Relaxed structures from a DFT study of interstitial B at the C core of the Frank partial of vacancy type in SiC (P63mc)

They can include metastable forms and reference structures, such as a clean host or a free molecule. Learned potentials proposed many of the starting structures, and made any amorphous part.

The defect in the dipole's cell (BC360Si360, net moment 1 μB), relaxed in r2SCAN:
721
Lattice="15.9459 -19.0004 0.0069 16.0182 19.0004 0.1043 0 0 12.3107" pbc="T T T"
Si 19.477 -8.427 0.049
C 5.377 4.881 0.032
Si 21.264 -10.872 0.052
C 21.257 -8.989 0.055
Si 24.802 -8.035 0.066
C 19.488 -6.542 0.062
Si 15.993 -5.931 0.051
Si 21.243 -5.858 0.068
C 16.044 -4.061 0.077
C 21.26 -3.996 0.082
Si 12.585 -3.356 0.061
Si 17.809 -3.435 0.087
C 17.885 -1.565 0.117
C 12.752 -1.532 0.131
Si 16.151 -0.937 0.122
Si 21.361 -0.904 0.122
C 16.124 0.928 0.147
C 8.972 2.857 0.113
C 14.287 3.405 0.129
C 19.486 3.421 0.124
Si 10.74 3.749 0.128
Si 21.249 3.979 0.12
Si 16.031 4.055 0.122
C 10.683 5.601 0.103
Si 7.112 5.753 0.07
C 21.273 5.846 0.095
C 16.007 5.929 0.104
Si 12.458 6.375 0.102
Si 17.771 6.569 0.099
C 7.126 7.657 0.067
C 12.468 8.251 0.088
C 17.768 8.464 0.084
Si 10.661 8.684 0.081
Si 15.993 9.078 0.084
C 10.666 10.563 0.066
Si 11.063 -0.899 0.153
C 11.091 0.899 0.21
C 21.257 0.919 0.226
Si 9.31 1.048 0.183
Si 14.395 1.545 0.157
Si 19.533 1.548 0.167
B 7.543 -0.451 0.801
Si 8.002 -5.293 1.441
C 8.049 -3.413 1.357
C 25.276 0.464 1.433
C 16.772 -16.745 1.51
C 13.231 -14.036 1.52
Si 15.025 -13.485 1.535
C 9.731 -11.104 1.52
Si 13.286 -10.826 1.541
C 13.273 -8.935 1.55
C 7.95 -8.398 1.495
Si 11.522 -8.162 1.53
C 11.535 -6.28 1.536
C 6.179 -5.685 1.483
Si 9.867 -3.07 1.55
C 2.643 -2.889 1.473
Si 4.474 -2.289 1.466
C 4.431 -0.326 1.521
Si 0.765 0.331 1.471
Si 27.183 0.528 1.531
Si 2.643 2.896 1.521
C 18.609 -14.186 1.551
Si 20.389 -13.486 1.57
C 15.043 -11.567 1.553
C 20.397 -11.568 1.583
Si 18.603 -10.983 1.573
C 18.601 -9.088 1.583
C 23.928 -8.744 1.603
Si 16.833 -8.452 1.574
Si 22.122 -8.297 1.598
C 16.852 -6.566 1.59
C 22.123 -6.433 1.605
Si 18.618 -5.932 1.602
Si 13.355 -5.844 1.571
Si 23.871 -5.704 1.602
C 18.656 -4.062 1.622
C 13.418 -3.994 1.605
C 23.849 -3.887 1.6
Si 15.202 -3.423 1.62
Si 20.407 -3.399 1.626
Si 25.497 -2.964 1.598
C 29.113 -2.933 1.586
Si 24.229 -1.086 1.561
C 30.886 -0.303 1.575
C 6.301 2.413 1.608
C 27.365 2.521 1.588
Si 29.179 3.027 1.603
Si 8.028 3.328 1.648
Si 23.876 3.789 1.586
C 8.021 5.224 1.622
C 23.931 5.642 1.598
C 13.366 5.837 1.644
C 18.637 5.931 1.641
Si 25.751 5.995 1.613
Si 9.774 6.102 1.637
Si 15.125 6.535 1.641
Si 20.416 6.501 1.632
C 9.797 7.981 1.622
Si 7.982 8.382 1.606
C 15.122 8.422 1.625
C 20.417 8.388 1.617
Si 23.994 8.71 1.608
Si 13.33 8.942 1.624
Si 18.657 9.075 1.619
C 13.321 10.841 1.608
C 18.646 10.978 1.606
Si 11.513 11.303 1.604
Si 22.206 11.4 1.602
Si 16.862 11.635 1.606
C 11.499 13.216 1.595
C 16.849 13.56 1.594
Si 13.219 14.091 1.591
Si 18.646 14.179 1.59
Si 14.969 16.757 1.578
C 15.299 -1.559 1.662
C 20.497 -1.542 1.656
C 10.041 -1.232 1.697
Si 13.579 -0.925 1.678
Si 18.742 -0.934 1.66
C 13.572 0.918 1.705
C 18.687 0.928 1.7
Si 11.839 1.498 1.744
Si 16.958 1.561 1.686
C 11.67 3.311 1.677
C 16.89 3.438 1.663
C 22.089 3.356 1.662
Si 13.409 3.987 1.666
Si 18.641 4.053 1.661
C 8.859 -0.181 1.817
Si 22.178 1.5 1.795
Si 6.047 0.538 2.062
C 7.445 -0.849 2.181
Si 7.218 -2.642 2.858
Si 24.466 1.267 2.932
C 14.034 -16.69 3.036
Si 8.857 -7.875 3.036
C 8.851 -5.98 3.009
Si 5.319 -4.96 3.019
C 5.363 -2.991 2.994
C 1.65 -0.318 3.021
Si 3.44 0.321 3.044
Si 15.857 -16.092 3.052
C 15.908 -14.166 3.073
Si 17.701 -13.541 3.092
Si 12.378 -13.3 3.061
C 17.716 -11.626 3.108
C 12.386 -11.386 3.076
Si 15.94 -10.965 3.096
Si 21.26 -10.868 3.132
Si 10.638 -10.58 3.062
C 15.94 -9.071 3.107
C 21.255 -8.986 3.133
C 10.608 -8.689 3.065
Si 14.184 -8.37 3.095
Si 19.476 -8.425 3.127
Si 24.801 -8.034 3.144
C 14.207 -6.493 3.11
C 19.487 -6.541 3.139
C 24.804 -6.167 3.14
Si 15.993 -5.93 3.13
Si 21.243 -5.858 3.146
Si 10.679 -5.597 3.074
Si 26.524 -5.26 3.14
C 10.732 -3.731 3.105
Si 12.572 -3.353 3.144
Si 22.998 -3.308 3.139
C 26.496 -3.334 3.136
Si 28.158 -2.328 3.121
C 23.16 -1.417 3.122
C 28.065 -0.271 3.086
Si 29.945 0.356 3.114
C 3.55 2.268 3.071
Si 5.338 3.042 3.129
C 24.699 3.096 3.11
Si 26.538 3.319 3.132
C 5.349 4.949 3.123
Si 23.073 6.319 3.144
C 7.125 7.667 3.146
C 23.076 8.198 3.146
C 10.665 10.564 3.144
C 21.306 10.842 3.144
C 15.976 10.982 3.147
Si 14.176 11.553 3.145
Si 19.542 11.583 3.144
C 14.15 13.493 3.132
C 19.535 13.51 3.13
Si 15.928 14.188 3.131
C 15.899 16.116 3.12
Si 17.713 16.753 3.117
C 16.044 -4.061 3.156
C 21.26 -3.996 3.16
Si 17.808 -3.435 3.165
C 17.884 -1.564 3.196
C 12.713 -1.525 3.215
Si 16.149 -0.936 3.202
Si 21.363 -0.904 3.199
C 16.122 0.929 3.226
Si 14.391 1.546 3.236
Si 19.535 1.549 3.245
C 8.959 2.849 3.191
C 14.288 3.406 3.207
C 19.487 3.421 3.202
Si 10.724 3.741 3.207
Si 21.249 3.979 3.198
Si 16.031 4.055 3.2
C 26.601 5.246 3.151
C 10.679 5.598 3.18
Si 7.108 5.77 3.154
C 21.273 5.846 3.173
C 16.006 5.929 3.182
Si 12.455 6.373 3.18
Si 17.77 6.569 3.177
C 12.467 8.251 3.165
C 17.768 8.464 3.161
Si 10.66 8.685 3.159
Si 21.322 8.947 3.153
Si 15.992 9.077 3.161
Si 11.009 -0.9 3.255
C 11.015 0.893 3.282
C 21.259 0.919 3.303
Si 9.198 0.998 3.344
C 8.016 -3.354 4.45
Si 6.05 0.47 4.445
Si 7.985 -5.259 4.528
C 2.62 -2.898 4.547
Si 4.438 -2.288 4.541
C 25.276 0.464 4.511
C 16.758 -16.744 4.594
C 18.601 -14.177 4.636
C 13.231 -14.036 4.599
Si 15.024 -13.484 4.614
C 15.043 -11.567 4.631
C 9.731 -11.104 4.598
Si 13.286 -10.826 4.619
C 13.272 -8.934 4.628
C 7.948 -8.397 4.576
Si 11.521 -8.159 4.609
C 11.534 -6.277 4.616
Si 13.353 -5.841 4.649
C 6.173 -5.681 4.56
Si 9.835 -3.036 4.64
Si 24.23 -1.086 4.639
C 4.333 -0.336 4.576
Si 0.735 0.331 4.567
Si 27.182 0.528 4.61
Si 2.625 2.904 4.611
Si 20.378 -13.465 4.669
C 20.392 -11.555 4.672
Si 18.599 -10.977 4.654
C 18.599 -9.084 4.661
C 23.927 -8.742 4.682
Si 16.832 -8.451 4.652
Si 22.122 -8.296 4.677
C 16.852 -6.565 4.667
C 22.123 -6.432 4.683
Si 18.619 -5.931 4.68
Si 23.871 -5.704 4.68
C 18.657 -4.062 4.699
C 13.414 -3.992 4.682
C 23.849 -3.887 4.678
Si 15.199 -3.421 4.698
Si 20.407 -3.398 4.704
Si 25.498 -2.964 4.676
C 29.109 -2.935 4.665
C 15.288 -1.556 4.736
C 20.498 -1.542 4.733
Si 18.744 -0.933 4.737
C 30.869 -0.305 4.662
C 6.265 2.426 4.664
C 27.365 2.521 4.666
Si 29.178 3.026 4.682
Si 8.011 3.325 4.72
C 11.667 3.308 4.746
C 16.891 3.439 4.74
C 22.09 3.356 4.74
Si 23.876 3.789 4.664
Si 13.404 3.984 4.741
Si 18.642 4.053 4.738
C 8.017 5.227 4.699
C 23.931 5.642 4.675
C 13.365 5.836 4.721
C 18.638 5.931 4.718
Si 25.751 5.995 4.691
Si 9.771 6.101 4.715
Si 15.123 6.534 4.718
Si 20.416 6.501 4.71
C 9.796 7.982 4.7
Si 7.982 8.384 4.687
C 15.122 8.421 4.703
C 20.417 8.388 4.695
Si 23.993 8.71 4.687
Si 13.329 8.941 4.701
Si 18.656 9.075 4.697
C 13.32 10.84 4.686
C 18.644 10.977 4.685
Si 11.512 11.302 4.682
Si 22.206 11.404 4.681
Si 16.859 11.632 4.684
C 11.498 13.216 4.673
C 16.843 13.556 4.672
Si 13.217 14.09 4.669
Si 18.638 14.175 4.667
Si 14.962 16.755 4.659
C 9.951 -1.199 4.805
Si 13.564 -0.923 4.753
C 13.552 0.92 4.774
C 18.688 0.929 4.776
Si 11.808 1.491 4.811
Si 16.959 1.562 4.762
C 8.734 -0.081 4.95
Si 22.179 1.5 4.873
C 7.265 -0.551 5.441
Si 7.173 -2.495 5.91
Si 24.466 1.267 6.01
C 14.031 -16.69 6.118
Si 15.852 -16.091 6.136
Si 12.377 -13.3 6.139
Si 10.636 -10.578 6.139
C 10.605 -8.686 6.142
Si 8.853 -7.865 6.113
C 8.845 -5.964 6.083
Si 10.675 -5.587 6.149
Si 5.318 -4.947 6.092
C 5.346 -2.989 6.06
C 1.659 -0.317 6.104
Si 3.466 0.325 6.108
C 3.545 2.264 6.146
C 15.905 -14.166 6.155
Si 17.697 -13.54 6.175
C 17.714 -11.625 6.189
C 12.385 -11.385 6.154
Si 15.939 -10.964 6.176
Si 21.261 -10.866 6.216
C 15.94 -9.071 6.185
C 21.255 -8.985 6.214
Si 14.184 -8.37 6.172
Si 19.476 -8.424 6.205
Si 24.802 -8.034 6.222
C 14.209 -6.493 6.186
C 19.488 -6.541 6.217
C 24.804 -6.167 6.219
Si 15.993 -5.93 6.206
Si 21.243 -5.858 6.224
Si 26.524 -5.26 6.218
C 16.045 -4.061 6.231
C 21.261 -3.996 6.237
C 10.724 -3.72 6.178
Si 17.809 -3.435 6.241
Si 12.565 -3.347 6.219
Si 22.998 -3.308 6.216
C 26.495 -3.334 6.215
Si 28.157 -2.329 6.201
C 23.16 -1.417 6.2
C 28.062 -0.272 6.168
Si 29.94 0.355 6.199
Si 5.346 2.995 6.189
C 24.699 3.096 6.188
Si 26.537 3.319 6.21
C 5.352 4.927 6.203
C 26.6 5.246 6.229
Si 7.106 5.763 6.232
Si 23.073 6.319 6.221
C 7.124 7.664 6.225
C 23.075 8.197 6.224
C 12.467 8.251 6.243
C 17.768 8.464 6.239
Si 10.66 8.684 6.237
Si 21.322 8.949 6.231
Si 15.992 9.077 6.239
C 10.665 10.563 6.222
C 21.306 10.844 6.221
C 15.976 10.981 6.225
Si 14.175 11.553 6.223
Si 19.542 11.585 6.221
C 14.149 13.493 6.21
C 19.534 13.511 6.206
Si 15.927 14.187 6.209
C 15.898 16.116 6.199
Si 17.711 16.755 6.196
C 17.884 -1.564 6.27
C 12.699 -1.519 6.289
Si 10.987 -0.886 6.325
Si 16.149 -0.935 6.273
Si 21.363 -0.904 6.277
C 16.12 0.93 6.296
Si 14.388 1.547 6.303
Si 19.535 1.549 6.322
C 8.967 2.854 6.259
C 14.288 3.407 6.28
C 19.487 3.422 6.279
Si 10.723 3.739 6.278
Si 21.249 3.979 6.276
Si 16.03 4.055 6.276
C 10.681 5.598 6.255
C 21.273 5.846 6.25
C 16.006 5.929 6.259
Si 12.455 6.373 6.257
Si 17.77 6.569 6.255
C 11.019 0.904 6.369
C 21.258 0.919 6.381
Si 9.194 1 6.43
Si 6.28 0.286 7.396
C 8.008 -3.31 7.51
C 7.947 -8.397 7.65
C 6.174 -5.673 7.634
Si 7.98 -5.229 7.595
C 2.629 -2.896 7.624
Si 4.453 -2.297 7.602
C 4.452 -0.34 7.576
Si 0.754 0.33 7.646
C 25.275 0.464 7.59
C 16.764 -16.745 7.675
C 18.604 -14.184 7.715
C 13.229 -14.036 7.677
Si 15.023 -13.484 7.694
Si 20.386 -13.485 7.744
C 15.041 -11.567 7.71
C 9.73 -11.104 7.675
Si 18.602 -10.982 7.734
Si 13.285 -10.825 7.697
C 18.601 -9.087 7.739
C 13.272 -8.934 7.704
Si 16.833 -8.452 7.73
Si 11.522 -8.158 7.684
C 16.853 -6.566 7.744
C 11.535 -6.276 7.687
Si 13.355 -5.841 7.722
Si 9.833 -3.024 7.714
C 29.111 -2.934 7.744
Si 24.229 -1.086 7.717
C 30.879 -0.305 7.744
Si 27.181 0.528 7.69
C 6.318 2.318 7.677
C 27.364 2.521 7.745
Si 2.634 2.897 7.685
Si 23.876 3.789 7.742
C 16.846 13.557 7.749
Si 13.218 14.091 7.748
Si 18.642 14.175 7.744
Si 14.966 16.757 7.739
C 20.395 -11.567 7.752
C 23.928 -8.744 7.761
Si 22.123 -8.296 7.755
C 22.124 -6.432 7.762
Si 18.619 -5.932 7.757
Si 23.871 -5.703 7.758
C 18.657 -4.062 7.776
C 13.418 -3.992 7.752
C 23.849 -3.887 7.756
Si 15.201 -3.421 7.771
Si 20.407 -3.398 7.781
Si 25.498 -2.964 7.755
C 15.296 -1.557 7.807
C 20.498 -1.542 7.81
Si 13.575 -0.922 7.818
Si 18.743 -0.933 7.812
C 13.569 0.921 7.846
Si 16.958 1.561 7.836
Si 29.177 3.027 7.762
Si 8.027 3.309 7.781
C 11.673 3.313 7.821
C 16.89 3.439 7.817
C 22.089 3.356 7.818
Si 13.407 3.987 7.816
Si 18.641 4.053 7.815
C 8.022 5.217 7.774
C 23.93 5.642 7.753
C 13.368 5.838 7.798
C 18.637 5.931 7.796
Si 25.75 5.995 7.768
Si 9.774 6.097 7.79
Si 15.125 6.535 7.795
Si 20.415 6.502 7.787
C 9.797 7.979 7.778
Si 7.983 8.381 7.764
C 15.122 8.422 7.781
C 20.417 8.388 7.772
Si 23.993 8.711 7.763
Si 13.33 8.941 7.779
Si 18.657 9.075 7.775
C 13.321 10.841 7.764
C 18.645 10.978 7.762
Si 11.512 11.302 7.76
Si 22.208 11.409 7.756
Si 16.86 11.633 7.762
C 11.499 13.216 7.751
C 9.97 -1.193 7.894
C 18.686 0.929 7.852
Si 11.832 1.498 7.878
Si 22.177 1.5 7.951
C 8.769 -0.083 8.068
C 7.297 -0.56 8.68
Si 7.197 -2.516 9.011
C 8.851 -5.969 9.146
C 5.36 -2.995 9.138
Si 24.464 1.267 9.088
C 14.034 -16.69 9.196
Si 15.858 -16.092 9.213
C 15.906 -14.167 9.232
Si 12.376 -13.3 9.217
C 12.384 -11.385 9.231
Si 10.637 -10.579 9.216
C 10.607 -8.687 9.217
Si 14.185 -8.37 9.249
Si 8.856 -7.868 9.183
Si 10.68 -5.59 9.22
Si 5.323 -4.949 9.169
C 10.738 -3.727 9.245
C 1.716 -0.318 9.169
C 28.066 -0.271 9.246
Si 3.554 0.318 9.154
C 3.575 2.248 9.213
Si 5.385 2.925 9.233
Si 17.7 -13.545 9.251
C 17.715 -11.628 9.266
Si 15.94 -10.965 9.253
Si 21.264 -10.872 9.291
C 15.941 -9.072 9.262
C 21.257 -8.989 9.291
Si 19.478 -8.426 9.283
Si 24.802 -8.035 9.3
C 14.209 -6.493 9.261
C 19.488 -6.542 9.295
C 24.805 -6.167 9.297
Si 15.994 -5.93 9.283
Si 21.243 -5.858 9.302
Si 26.524 -5.259 9.296
C 16.046 -4.061 9.307
C 21.26 -3.996 9.315
Si 12.578 -3.35 9.29
Si 17.809 -3.435 9.318
Si 22.998 -3.308 9.294
C 26.496 -3.334 9.293
Si 28.159 -2.328 9.279
C 17.886 -1.564 9.347
C 23.159 -1.417 9.278
Si 16.152 -0.936 9.349
Si 29.948 0.356 9.277
C 8.983 2.851 9.336
C 24.698 3.096 9.266
Si 26.536 3.319 9.288
C 5.374 4.882 9.266
C 26.599 5.246 9.307
C 10.685 5.598 9.333
Si 7.112 5.752 9.305
C 21.273 5.846 9.328
C 16.007 5.929 9.337
Si 23.073 6.319 9.298
Si 12.457 6.374 9.334
Si 17.771 6.569 9.332
C 7.126 7.656 9.301
C 23.075 8.197 9.3
C 12.468 8.251 9.321
C 17.768 8.464 9.317
Si 10.661 8.683 9.314
Si 21.322 8.949 9.307
Si 15.993 9.078 9.317
C 10.666 10.563 9.3
C 21.308 10.845 9.297
C 15.977 10.983 9.303
Si 14.177 11.554 9.3
Si 19.543 11.586 9.298
C 14.152 13.495 9.288
C 19.538 13.511 9.284
Si 15.932 14.19 9.287
C 15.909 16.12 9.277
Si 17.729 16.755 9.272
C 12.737 -1.526 9.357
Si 11.041 -0.886 9.383
Si 21.361 -0.904 9.354
C 11.069 0.906 9.438
C 16.125 0.928 9.374
Si 14.395 1.547 9.379
Si 19.533 1.548 9.399
C 14.288 3.406 9.359
C 19.486 3.421 9.357
Si 10.733 3.741 9.353
Si 21.248 3.979 9.353
Si 16.031 4.055 9.354
C 21.256 0.919 9.459
Si 9.258 1.007 9.489
Si 6.362 0.25 10.473
C 8.047 -3.369 10.576
C 16.778 -16.747 10.747
C 7.949 -8.398 10.725
C 6.181 -5.677 10.713
Si 7.998 -5.265 10.666
C 2.644 -2.894 10.705
Si 4.474 -2.302 10.679
C 4.52 -0.349 10.663
Si 0.787 0.33 10.714
C 25.275 0.464 10.668
C 18.612 -14.192 10.787
C 13.23 -14.036 10.754
Si 15.023 -13.484 10.77
Si 20.398 -13.505 10.81
C 15.042 -11.567 10.786
C 20.4 -11.58 10.822
C 9.731 -11.104 10.752
Si 18.606 -10.987 10.808
Si 13.286 -10.826 10.774
C 18.603 -9.091 10.816
C 13.273 -8.934 10.782
C 23.928 -8.745 10.837
Si 16.834 -8.454 10.807
Si 22.123 -8.297 10.832
Si 11.523 -8.161 10.76
C 16.853 -6.566 10.822
C 22.124 -6.433 10.839
C 11.538 -6.28 10.763
Si 18.619 -5.932 10.835
Si 13.356 -5.843 10.799
Si 23.871 -5.703 10.835
C 13.421 -3.994 10.83
C 23.849 -3.887 10.834
Si 15.205 -3.423 10.849
Si 9.868 -3.041 10.78
Si 25.497 -2.964 10.832
C 29.115 -2.932 10.821
Si 24.229 -1.086 10.794
C 30.898 -0.303 10.815
Si 27.182 0.528 10.766
C 6.35 2.286 10.767
C 27.364 2.522 10.822
Si 2.653 2.888 10.755
Si 29.178 3.027 10.838
Si 23.875 3.789 10.819
C 23.93 5.642 10.83
Si 25.75 5.995 10.846
Si 7.983 8.379 10.84
C 20.417 8.388 10.849
Si 23.993 8.71 10.839
C 13.321 10.841 10.842
C 18.646 10.978 10.84
Si 11.513 11.303 10.837
Si 22.208 11.406 10.834
Si 16.862 11.635 10.839
C 11.5 13.216 10.828
C 16.85 13.56 10.827
Si 13.221 14.092 10.825
Si 18.647 14.177 10.821
Si 14.974 16.759 10.815
C 18.656 -4.062 10.854
Si 20.406 -3.398 10.859
C 15.305 -1.559 10.887
C 20.497 -1.542 10.888
C 10.062 -1.211 10.942
Si 13.588 -0.926 10.898
Si 18.742 -0.934 10.892
C 13.584 0.918 10.928
C 18.686 0.928 10.932
Si 16.957 1.56 10.916
Si 8.032 3.307 10.851
C 11.674 3.313 10.905
C 16.889 3.438 10.896
C 22.089 3.356 10.895
Si 13.411 3.988 10.896
Si 18.64 4.052 10.893
C 8.025 5.213 10.852
C 13.368 5.838 10.877
C 18.637 5.931 10.874
Si 9.776 6.097 10.866
Si 15.126 6.536 10.873
Si 20.416 6.501 10.865
C 9.797 7.978 10.855
C 15.123 8.422 10.859
Si 13.33 8.942 10.856
Si 18.657 9.075 10.852
Si 11.856 1.5 10.954
Si 22.177 1.5 11.028
C 8.902 -0.115 11.072
C 7.516 -0.664 11.617
Si 7.236 -2.63 12.072
C 8.858 -5.986 12.227
C 5.379 -2.983 12.223
C 1.734 -0.315 12.246
Si 3.584 0.325 12.247
Si 24.465 1.267 12.166
C 14.037 -16.689 12.269
Si 15.861 -16.092 12.284
C 15.908 -14.167 12.306
Si 17.703 -13.546 12.323
Si 12.377 -13.3 12.294
C 17.716 -11.629 12.341
C 12.385 -11.386 12.309
Si 15.941 -10.966 12.329
Si 10.638 -10.581 12.294
C 15.941 -9.072 12.34
C 10.61 -8.69 12.295
Si 14.184 -8.37 12.327
Si 8.859 -7.878 12.262
C 14.208 -6.493 12.341
Si 10.685 -5.601 12.299
Si 5.328 -4.956 12.252
C 10.746 -3.737 12.324
C 28.067 -0.27 12.319
Si 29.951 0.356 12.347
C 3.586 2.25 12.293
Si 5.392 2.921 12.317
C 24.698 3.096 12.343
Si 17.737 16.759 12.349
C 24.805 -6.167 12.374
Si 26.524 -5.259 12.373
Si 22.998 -3.308 12.372
C 26.497 -3.333 12.369
Si 28.16 -2.327 12.355
C 23.159 -1.417 12.355
Si 26.537 3.319 12.365
C 26.6 5.246 12.384
Si 23.073 6.319 12.376
C 23.076 8.198 12.378
Si 21.322 8.948 12.385
C 21.308 10.842 12.375
C 15.978 10.983 12.381
Si 14.177 11.555 12.378
Si 19.544 11.585 12.376
C 14.153 13.496 12.366
C 19.541 13.514 12.363
Si 15.934 14.192 12.364
C 15.913 16.122 12.354
